Compound & Space group & Theory & Electron polaron level below the CBM [eV] & Stabilization energy due to electron self-trapping [eV] \\
\hline
La2Ti2O7 & Cmc21 & r2SCAN & 0.94 & 0.29 \\